DFT results

The 96 O atoms in amorphous InGaZnO₄ cooled from the melt at 270 K/ps (quenched structure 5, no defects) was studied in r²SCAN with semicore states (remark: such values missed their lab check; a learned potential made the glass), where its average absolute nuclear quadrupole coupling constant C_Q of ¹⁷O across all sites equals 3.56 MHz, its mean absolute ¹⁷O C_Q of the 51 OM3 sites (M = metal) equals 4.66 MHz and its mean absolute ¹⁷O C_Q of the 44 OM4 sites (M = metal) equals 2.28 MHz.